Simulation summary

Q: What does r2SCAN give for Ti2NbZnN (P4/mmm)?
A: The ε_2 at 3 eV excluding the intraband (Drude) term is 18 and the ε_2 at 5 eV excluding the intraband (Drude) term is 7.2.

Task: estimate the r2SCAN result for La2Pd3ZnAs4 (P-4m2).
Answer: electronic density of states at the Fermi level N(E_F) 0.41 per eV per atom